Computed values

Calculations on InGaS3 in R3m with r²SCAN+rVV10 yield a hole mass in the heaviest direction of 3.82 mₑ, a holes' distance to the next band at their edge of 0.14 eV, an electrons' least distance to the next band, among the states near their edge of 1.71 eV, a holes' least distance to the next band, among the states near their edge of 0.00 eV, a distance from the electrons' edge to the other spin's of 0.00 eV and a distance from the holes' edge to the other spin's of 0.00 eV.

With r²SCAN+rVV10, we obtain for BaCaTe2 in R-3m a hole mass in the heaviest direction of 0.69 mₑ, a holes' distance to the next band at their edge of 0.08 eV, an electrons' least distance to the next band, among the states near their edge of 2.29 eV and a holes' least distance to the next band, among the states near their edge of 0.02 eV.

Calculations on octalithium stannate in R-3 with r²SCAN yield a hole mass in the heaviest direction of 5.99 mₑ, a holes' distance to the next band at their edge of 0.22 eV, an electrons' least distance to the next band, among the states near their edge of 3.50 eV and a holes' least distance to the next band, among the states near their edge of 0.00 eV.

With r²SCAN+rVV10, we obtain for Ba3 I3 Sb1 in Pm-3m a hole mass in the heaviest direction of 0.42 mₑ, a holes' distance to the next band at their edge of 0.00 eV, an electrons' least distance to the next band, among the states near their edge of 0.00 eV, a holes' least distance to the next band, among the states near their edge of 0.00 eV, a greatest mass of either carrier in any direction of 0.45 mₑ and a greater of the two carriers' density-of-states masses of 1.09 mₑ.

With r²SCAN, we obtain for thortveitite-type calcium pyroarsenate a hole mass in the heaviest direction of 4.20 mₑ, a holes' distance to the next band at their edge of 0.15 eV, an electrons' least distance to the next band, among the states near their edge of 2.65 eV, a holes' least distance to the next band, among the states near their edge of 0.04 eV, a distance from the electrons' edge to the other spin's of 0.00 eV and a distance from the holes' edge to the other spin's of 0.00 eV.

Calculations on β-bismuth monoiodide in C2/m with r²SCAN+rVV10 yield a hole mass in the heaviest direction of 10.45 mₑ, a holes' distance to the next band at their edge of 0.50 eV, an electrons' least distance to the next band, among the states near their edge of 0.33 eV and a holes' least distance to the next band, among the states near their edge of 0.31 eV.

Calculations on Na1 Nb1 S2 in R3m with r²SCAN+rVV10 yield a hole mass in the heaviest direction of 0.73 mₑ, a holes' distance to the next band at their edge of 2.75 eV, an electrons' least distance to the next band, among the states near their edge of 0.82 eV and a least vertical distance from the holes' band to the next, near its edge of 2.66 eV.

With r²SCAN+rVV10, we obtain for lead cyanamide in C2/m a hole mass in the heaviest direction of 3.95 mₑ, a holes' distance to the next band at their edge of 0.75 eV, an electrons' least distance to the next band, among the states near their edge of 1.40 eV, a holes' least distance to the next band, among the states near their edge of 0.41 eV, a hole mass in the lightest direction within the layers of 0.33 mₑ and a ratio of the heaviest to the lightest hole mass within the layers of 4.5.

With r²SCAN+rVV10, we obtain for NaCN in Imm2 (remark: or more) a hole mass in the heaviest direction of 50 mₑ.

With r²SCAN, we obtain for coesite (silica) in C2/c a hole mass in the heaviest direction of 9.06 mₑ, a holes' distance to the next band at their edge of 0.08 eV, an electrons' least distance to the next band, among the states near their edge of 2.56 eV, a holes' least distance to the next band, among the states near their edge of 0.04 eV, a distance from the electrons' edge to the other spin's of 0.00 eV and a distance from the holes' edge to the other spin's of 0.00 eV.

Calculations on orthorhombic strontium stannate in Pnma with r²SCAN yield a hole mass in the heaviest direction of 2.34 mₑ, a holes' distance to the next band at their edge of 0.00 eV, an electrons' least distance to the next band, among the states near their edge of 2.88 eV, a holes' least distance to the next band, among the states near their edge of 0.00 eV, a distance from the electrons' edge to the other spin's of 0.00 eV and a distance from the holes' edge to the other spin's of 0.00 eV.

Calculations on In3I2Cl in Cmcm with r²SCAN+rVV10 yield a hole mass in the heaviest direction of 1.28 mₑ, a holes' distance to the next band at their edge of 0.86 eV, an electrons' least distance to the next band, among the states near their edge of 0.36 eV, a holes' least distance to the next band, among the states near their edge of 0.55 eV and a mean mass of the heavier carrier of 0.32 mₑ.

With r²SCAN, we obtain for Al7 Li1 N10 Si2 in P2_1 (remark: or more) a hole mass in the heaviest direction of 50 mₑ.

Calculations on Ag2 Cd5 In4 Se12 in I222 with r²SCAN+rVV10 yield a hole mass in the heaviest direction of 1.36 mₑ, a holes' distance to the next band at their edge of 0.00 eV, an electrons' least distance to the next band, among the states near their edge of 1.89 eV, a holes' least distance to the next band, among the states near their edge of 0.00 eV, a distance from the electrons' edge to the other spin's of 0.00 eV and a distance from the holes' edge to the other spin's of 0.00 eV.

Calculations on cadmium germanium phosphide chalcopyrite with r²SCAN+rVV10 yield a hole mass in the heaviest direction of 0.46 mₑ, a holes' distance to the next band at their edge of 0.23 eV, an electrons' least distance to the next band, among the states near their edge of 0.21 eV, a holes' least distance to the next band, among the states near their edge of 0.16 eV, a distance from the electrons' edge to the other spin's of 0.00 eV and a distance from the holes' edge to the other spin's of 0.00 eV.

Calculations on cesium germanium iodide in R3m with r²SCAN+rVV10 yield a hole mass in the heaviest direction of 0.15 mₑ, a holes' distance to the next band at their edge of 1.37 eV, an electrons' least distance to the next band, among the states near their edge of 0.22 eV and a holes' least distance to the next band, among the states near their edge of 1.27 eV.

Calculations on NbVS6 in P-1 with r²SCAN+rVV10 yield a hole mass in the heaviest direction of 10.57 mₑ, a holes' distance to the next band at their edge of 0.49 eV, an electrons' least distance to the next band, among the states near their edge of 0.00 eV, a holes' least distance to the next band, among the states near their edge of 0.07 eV and a mean electron mass within the layers of 0.47 mₑ.

Calculations on Rh1 S1 Sb1 in P2_13 with r²SCAN+rVV10 yield a hole mass in the heaviest direction of 0.46 mₑ, a holes' distance to the next band at their edge of 0.52 eV, an electrons' least distance to the next band, among the states near their edge of 0.00 eV, a holes' least distance to the next band, among the states near their edge of 0.14 eV and a greatest mass of either carrier in any direction of 2.27 mₑ.

Calculations on Rb3Sb2Br9 in P-3m1 with r²SCAN+rVV10 yield a hole mass in the heaviest direction of 2.08 mₑ, a holes' distance to the next band at their edge of 1.52 eV, an electrons' least distance to the next band, among the states near their edge of 0.26 eV and a holes' least distance to the next band, among the states near their edge of 1.30 eV.

With r²SCAN+rVV10, we obtain for As1 Ba1 Li1 in P-6m2 a hole mass in the heaviest direction of 1.48 mₑ, a holes' distance to the next band at their edge of 0.51 eV, an electrons' least distance to the next band, among the states near their edge of 1.62 eV, a holes' least distance to the next band, among the states near their edge of 0.41 eV, a mean mass of the heavier carrier of 0.28 mₑ and a contrast between the electrons' and the holes' directions of 1.7.

With r²SCAN, we obtain for Zn4P2Se in I-4m2 a hole mass in the heaviest direction of 0.60 mₑ, a holes' distance to the next band at their edge of 0.00 eV, an electrons' least distance to the next band, among the states near their edge of 1.13 eV, a holes' least distance to the next band, among the states near their edge of 0.00 eV and a mean mass of the heavier carrier of 0.36 mₑ.

With r²SCAN+rVV10, we obtain for orthorhombic lithium indium diselenide a hole mass in the heaviest direction of 1.74 mₑ, a holes' distance to the next band at their edge of 0.04 eV, an electrons' least distance to the next band, among the states near their edge of 0.67 eV and a holes' least distance to the next band, among the states near their edge of 0.01 eV.

With r²SCAN, we obtain for Ge1 O6 Te1 Zn1 in P312 a hole mass in the heaviest direction of 14.204 mₑ and a holes' distance to the next band at their edge of 0.40 eV.

Calculations on Na2Sb4O7 in C2/c with r²SCAN yield a hole mass in the heaviest direction of 2.68 mₑ, a holes' distance to the next band at their edge of 0.22 eV, an electrons' least distance to the next band, among the states near their edge of 0.00 eV, a holes' least distance to the next band, among the states near their edge of 0.02 eV, a distance from the electrons' edge to the other spin's of 0.00 eV and a distance from the holes' edge to the other spin's of 0.00 eV.

With r²SCAN+rVV10, we obtain for Bi2 Co1 Ir1 Zr2 in I-42d a hole mass in the heaviest direction of 0.68 mₑ, a holes' distance to the next band at their edge of 0.14 eV, an electrons' least distance to the next band, among the states near their edge of 0.00 eV and a holes' least distance to the next band, among the states near their edge of 0.08 eV.

Calculations on InGa3Se4 in Pm with r²SCAN+rVV10 yield a hole mass in the heaviest direction of 1.61 mₑ, a holes' distance to the next band at their edge of 1.24 eV, an electrons' least distance to the next band, among the states near their edge of 0.22 eV, a holes' least distance to the next band, among the states near their edge of 1.09 eV and a mean mass of the heavier carrier of 0.36 mₑ.

With r²SCAN, we obtain for Ga1 O2 Tl1 in Ima2 a hole mass in the heaviest direction of 4.93 mₑ, a holes' distance to the next band at their edge of 0.74 eV, an electrons' least distance to the next band, among the states near their edge of 1.49 eV, a holes' least distance to the next band, among the states near their edge of 0.56 eV, a distance from the electrons' edge to the other spin's of 0.00 eV and a distance from the holes' edge to the other spin's of 0.00 eV.

With r²SCAN+rVV10, we obtain for Au1 Rb1 Te1 in Pmma a hole mass in the heaviest direction of 0.76 mₑ, a density-of-states mass of the holes of 0.75 mₑ, a holes' distance to the next band at their edge of 0.60 eV and a holes' least distance to the next band, among the states near their edge of 0.31 eV.

Calculations on zinc indium selenide in P6_3mc with a calculation of effective masses (r²SCAN on HSE06+D3's structure, without spin-orbit coupling) (remark: or more) yield a hole mass in the heaviest direction of 50 mₑ.

Calculations on As2 Ca1 Ga2 in P6_3/mmc with r²SCAN+rVV10 yield a hole mass in the heaviest direction of 0.367 mₑ, a holes' distance to the next band at their edge of 1.29 eV, a mean mass of the heavier carrier of 0.25 mₑ and a contrast between the electrons' and the holes' directions of 5.2.

Calculations on Cs2 Hg3 S8 Sn2 in P-1 with r²SCAN+rVV10 yield a hole mass in the heaviest direction of 7.37 mₑ, a holes' distance to the next band at their edge of 0.19 eV, an electrons' least distance to the next band, among the states near their edge of 0.60 eV and a holes' least distance to the next band, among the states near their edge of 0.03 eV.

Calculations on Cu1 Rb1 S4 Y2 in Cmcm with r²SCAN+rVV10 yield a hole mass in the heaviest direction of 4.87 mₑ, a holes' distance to the next band at their edge of 0.13 eV, an electrons' least distance to the next band, among the states near their edge of 0.00 eV, a holes' least distance to the next band, among the states near their edge of 0.06 eV, a mean mass of the heavier carrier of 0.99 mₑ and a contrast between the electrons' and the holes' directions of 7.0.